Computed values

Ti4PAsBi2 (#10)
functional: rev-vdW-DF2
electronic DOS in a window of about ±0.2 eV centered on the Fermi energy: 0.682 states/eV per atom

Cd5SSe3Te (R3m)
functional: DFT (LDA)
electronic DOS in a window of about ±0.2 eV centered on the Fermi energy: 0.203 states/eV per atom

Nb3Mo3PtAl (Pmm2)
functional: TM
electronic DOS in a window of about ±0.2 eV centered on the Fermi energy: 1.119 states/eV per atom

MnIrGa (#107)
functional: rev-vdW-DF2
remark: not the ground state
electronic DOS in a window of about ±0.2 eV centered on the Fermi energy: 0.685 states/eV per atom
mean carrier speed at the Fermi energy: 2.831 10⁵ m/s
electron spin polarization in an energy window around EF: 54.82 %
maximum local spin moment: 1.326 μ_B